DFT results

* tetragonal rutile SnO₂, Ag incorporated on the Sn sublattice (AgSn), charge -1, spin 1, about D2h symmetry, nucleus: Sn with 6 O at 2.06 to 2.07 Å, 5.86 Å from the atom with the most spin, mean of 12 alike: PBEsol on HSE06 geometries (remark: the isotropic part lacks core polarization) isotropic ¹¹⁹Sn hyperfine coupling constant A_iso -11.0 MHz, anisotropic ¹¹⁹Sn hyperfine coupling constant b (A∥ = a + 2b) -0.18 MHz